Computed values

When boron phosphorus aluminum oxide glass (B0.59P0.23Al0.18O1.73) is calculated with r²SCAN+rVV10 (remark: a learned potential made the glass; this method failed its lab check; its conductivities tend to be low), the AF thermal conductivity at 600 K is 0.856 W m⁻¹ K⁻¹.

We ran r²SCAN+rVV10 on tantalum aluminum titanium oxide glass (Ta0.38Al0.36Ti0.26O2.01) (remark: a learned potential made the glass; this method failed its lab check; its conductivities tend to be low) and found that its AF thermal conductivity at 600 K is 1.04 W m⁻¹ K⁻¹.

When Te-Ge-Sb glass (34 at.% Ge and 15 at.% Sb, balance Te) is calculated with r²SCAN+rVV10 (remark: a learned potential made the glass; this method failed its lab check; its conductivities tend to be low), the AF thermal conductivity at 100 K is 0.153 W m⁻¹ K⁻¹, the AF thermal conductivity at 150 K is 0.159 W m⁻¹ K⁻¹, the AF thermal conductivity at 200 K is 0.162 W m⁻¹ K⁻¹, the AF thermal conductivity at 250 K is 0.163 W m⁻¹ K⁻¹, the AF thermal conductivity at 400 K is 0.164 W m⁻¹ K⁻¹ and the AF thermal conductivity at 500 K is 0.165 W m⁻¹ K⁻¹.

We ran r²SCAN+rVV10 on Te-In-Se glass (18 at.% In and 12 at.% Se, balance Te) (remark: a learned potential made the glass; this method failed its lab check; its conductivities tend to be low) and found that its AF thermal conductivity at 600 K is 0.143 W m⁻¹ K⁻¹.

We ran r²SCAN+rVV10 on hafnium barium oxide glass (Hf0.57Ba0.43O1.57) (remark: a learned potential made the glass; this method failed its lab check; its conductivities tend to be low) and found that its AF thermal conductivity at 100 K is 0.332 W m⁻¹ K⁻¹, its AF thermal conductivity at 150 K is 0.424 W m⁻¹ K⁻¹, its AF thermal conductivity at 200 K is 0.490 W m⁻¹ K⁻¹, its AF thermal conductivity at 250 K is 0.536 W m⁻¹ K⁻¹, its AF thermal conductivity at 400 K is 0.607 W m⁻¹ K⁻¹ and its AF thermal conductivity at 500 K is 0.628 W m⁻¹ K⁻¹.

When Se-Sb glass (45 at.% Sb, balance Se) is calculated with r²SCAN+rVV10 (remark: a learned potential made the glass; this method failed its lab check; its conductivities tend to be low), the AF thermal conductivity at 600 K is 0.176 W m⁻¹ K⁻¹.

We ran r²SCAN+rVV10 on titanium magnesium oxide glass (Ti0.51Mg0.49O1.51) (remark: a learned potential made the glass; this method failed its lab check; its conductivities tend to be low) and found that its AF thermal conductivity at 600 K is 1.59 W m⁻¹ K⁻¹.

We ran r²SCAN+rVV10 on tantalum germanium oxide glass (Ta0.67Ge0.33O2.335) (remark: a learned potential made the glass; this method failed its lab check; its conductivities tend to be low) and found that its AF thermal conductivity at 100 K is 0.341 W m⁻¹ K⁻¹, its AF thermal conductivity at 150 K is 0.448 W m⁻¹ K⁻¹, its AF thermal conductivity at 200 K is 0.523 W m⁻¹ K⁻¹, its AF thermal conductivity at 250 K is 0.578 W m⁻¹ K⁻¹, its AF thermal conductivity at 400 K is 0.675 W m⁻¹ K⁻¹ and its AF thermal conductivity at 500 K is 0.708 W m⁻¹ K⁻¹.

We ran r²SCAN+rVV10 on SiSrON glass (26.2 at.% Si, 16.1 at.% Sr, 36.4 at.% O and 21.4 at.% N) (remark: a learned potential made the glass; this method failed its lab check; its conductivities tend to be low) and found that its AF thermal conductivity at 100 K is 0.360 W m⁻¹ K⁻¹, its AF thermal conductivity at 150 K is 0.486 W m⁻¹ K⁻¹, its AF thermal conductivity at 200 K is 0.575 W m⁻¹ K⁻¹, its AF thermal conductivity at 250 K is 0.639 W m⁻¹ K⁻¹, its AF thermal conductivity at 400 K is 0.751 W m⁻¹ K⁻¹ and its AF thermal conductivity at 500 K is 0.790 W m⁻¹ K⁻¹.

We ran r²SCAN+rVV10 on zirconium aluminum hafnium oxide glass (Zr0.57Al0.33Hf0.1O1.835) (remark: a learned potential made the glass; this method failed its lab check; its conductivities tend to be low) and found that its AF thermal conductivity at 600 K is 1.22 W m⁻¹ K⁻¹.

When AlHfON glass (24.4 at.% Al, 14.9 at.% Hf, 49.2 at.% O and 11.5 at.% N) is calculated with r²SCAN+rVV10 (remark: a learned potential made the glass; this method failed its lab check; its conductivities tend to be low), the AF thermal conductivity at 100 K is 0.364 W m⁻¹ K⁻¹, the AF thermal conductivity at 150 K is 0.551 W m⁻¹ K⁻¹, the AF thermal conductivity at 200 K is 0.703 W m⁻¹ K⁻¹, the AF thermal conductivity at 250 K is 0.818 W m⁻¹ K⁻¹, the AF thermal conductivity at 400 K is 1.02 W m⁻¹ K⁻¹ and the AF thermal conductivity at 500 K is 1.08 W m⁻¹ K⁻¹.

We ran r²SCAN+rVV10 on lanthanum titanium oxide glass (La0.57Ti0.43O1.715) (remark: a learned potential made the glass; this method failed its lab check; its conductivities tend to be low) and found that its AF thermal conductivity at 100 K is 0.394 W m⁻¹ K⁻¹, its AF thermal conductivity at 150 K is 0.536 W m⁻¹ K⁻¹, its AF thermal conductivity at 200 K is 0.639 W m⁻¹ K⁻¹, its AF thermal conductivity at 250 K is 0.711 W m⁻¹ K⁻¹, its AF thermal conductivity at 400 K is 0.826 W m⁻¹ K⁻¹ and its AF thermal conductivity at 500 K is 0.861 W m⁻¹ K⁻¹.

When SiON glass (36.2 at.% Si, 46.6 at.% O and 17.2 at.% N) is calculated with r²SCAN+rVV10 (remark: a learned potential made the glass; this method failed its lab check; its conductivities tend to be low), the AF thermal conductivity at 600 K is 1.29 W m⁻¹ K⁻¹.

We ran r²SCAN+rVV10 on aluminum silicon oxide glass (Al0.56Si0.44O1.72) (remark: a learned potential made the glass; this method failed its lab check; its conductivities tend to be low) and found that its AF thermal conductivity at 600 K is 1.34 W m⁻¹ K⁻¹.

We ran r²SCAN+rVV10 on Si-P-O glass (cation ratio Si:P = 94:6) (remark: a learned potential made the glass; this method failed its lab check; its conductivities tend to be low) and found that its AF thermal conductivity at 100 K is 0.442 W m⁻¹ K⁻¹, its AF thermal conductivity at 150 K is 0.617 W m⁻¹ K⁻¹, its AF thermal conductivity at 200 K is 0.739 W m⁻¹ K⁻¹, its AF thermal conductivity at 250 K is 0.829 W m⁻¹ K⁻¹, its AF thermal conductivity at 400 K is 0.990 W m⁻¹ K⁻¹ and its AF thermal conductivity at 500 K is 1.05 W m⁻¹ K⁻¹.

We ran r²SCAN+rVV10 on SiB0.754 glass (ρ = 2.171 g/cm³) (remark: a learned potential made the glass; this method failed its lab check; its conductivities tend to be low) and found that its AF thermal conductivity at 600 K is 0.784 W m⁻¹ K⁻¹.

When amorphous Ta60Hf40 oxide is calculated with r²SCAN+rVV10 (remark: a learned potential made the glass; this method failed its lab check; its conductivities tend to be low), the AF thermal conductivity at 600 K is 0.883 W m⁻¹ K⁻¹.

When gallium germanium tungsten oxide glass (Ga0.52Ge0.28W0.2O1.94) is calculated with r²SCAN+rVV10 (remark: a learned potential made the glass; the cells have voids; this method failed its lab check; its conductivities tend to be low), the AF thermal conductivity at 600 K is 0.643 W m⁻¹ K⁻¹.

We ran r²SCAN+rVV10 on amorphous Hf49Ti23Zr16Sc12 oxide (remark: a learned potential made the glass; this method failed its lab check; its conductivities tend to be low) and found that its AF thermal conductivity at 600 K is 1.07 W m⁻¹ K⁻¹.

When AlMgSrON glass (29.7 at.% Al, 11.2 at.% Mg, 7.8 at.% Sr, 27.2 at.% O and 24.1 at.% N) is calculated with r²SCAN+rVV10 (remark: a learned potential made the glass; this method failed its lab check; its conductivities tend to be low), the AF thermal conductivity at 100 K is 0.446 W m⁻¹ K⁻¹, the AF thermal conductivity at 150 K is 0.687 W m⁻¹ K⁻¹, the AF thermal conductivity at 200 K is 0.864 W m⁻¹ K⁻¹, the AF thermal conductivity at 250 K is 0.991 W m⁻¹ K⁻¹, the AF thermal conductivity at 400 K is 1.20 W m⁻¹ K⁻¹ and the AF thermal conductivity at 500 K is 1.26 W m⁻¹ K⁻¹.

When Te-Ge-Se glass (33 at.% Ge and 6 at.% Se, balance Te) is calculated with r²SCAN+rVV10 (remark: a learned potential made the glass; this method failed its lab check; its conductivities tend to be low), the AF thermal conductivity at 100 K is 0.126 W m⁻¹ K⁻¹, the AF thermal conductivity at 150 K is 0.131 W m⁻¹ K⁻¹, the AF thermal conductivity at 200 K is 0.133 W m⁻¹ K⁻¹, the AF thermal conductivity at 250 K is 0.134 W m⁻¹ K⁻¹, the AF thermal conductivity at 400 K is 0.135 W m⁻¹ K⁻¹ and the AF thermal conductivity at 500 K is 0.135 W m⁻¹ K⁻¹.

When As-Te-Ge-Se glass (26 at.% Te, 24 at.% Ge and 20 at.% Se, balance As) is calculated with r²SCAN+rVV10 (remark: a learned potential made the glass; this method failed its lab check; its conductivities tend to be low), the AF thermal conductivity at 100 K is 0.133 W m⁻¹ K⁻¹, the AF thermal conductivity at 150 K is 0.141 W m⁻¹ K⁻¹, the AF thermal conductivity at 200 K is 0.143 W m⁻¹ K⁻¹, the AF thermal conductivity at 250 K is 0.145 W m⁻¹ K⁻¹, the AF thermal conductivity at 400 K is 0.147 W m⁻¹ K⁻¹ and the AF thermal conductivity at 500 K is 0.147 W m⁻¹ K⁻¹.

When Se-Te-Ge glass (33 at.% Te and 17 at.% Ge, balance Se) is calculated with r²SCAN+rVV10 (remark: a learned potential made the glass; this method failed its lab check; its conductivities tend to be low), the AF thermal conductivity at 100 K is 0.119 W m⁻¹ K⁻¹, the AF thermal conductivity at 150 K is 0.124 W m⁻¹ K⁻¹, the AF thermal conductivity at 200 K is 0.126 W m⁻¹ K⁻¹, the AF thermal conductivity at 250 K is 0.127 W m⁻¹ K⁻¹, the AF thermal conductivity at 400 K is 0.128 W m⁻¹ K⁻¹ and the AF thermal conductivity at 500 K is 0.129 W m⁻¹ K⁻¹.

When Te-As-Si glass (21 at.% As and 15 at.% Si, balance Te) is calculated with r²SCAN+rVV10 (remark: a learned potential made the glass; this method failed its lab check; its conductivities tend to be low), the AF thermal conductivity at 600 K is 0.115 W m⁻¹ K⁻¹.